First-principles data

Cd3ZnS4 [Pmn21] was studied in ensemble Monte Carlo (on r2SCAN's valleys corrected by HSE06), where its drop in electron drift velocity from its peak to its value at twice the peak field equals 34 %, its electron peak velocity v_peak equals 1.96 10⁷ cm/s, its electric field to reach 90% of the maximum electron drift velocity equals 49 kV/cm, its MC-simulated electron mobility μ_n along the applied field equals 520 cm² V⁻¹ s⁻¹, its field E_peak of maximum electron drift velocity equals 63 kV/cm and its average electron energy at 100 kV/cm equals 1.050 eV.